* C15 ScAl2 [Fd-3m]: DFT-r2SCAN incompressibility 95 GPa
* barium bismuth oxide Ba3BiO [No. 221]: r²SCAN+rVV10 incompressibility 44 GPa
* hafnium lead nitride Hf3PbN [No. 63]: DFT-r2SCAN incompressibility 121 GPa
* Li-Mg-Rh compound LiMg6Rh2 [No. 136]: DFT-r2SCAN incompressibility 70 GPa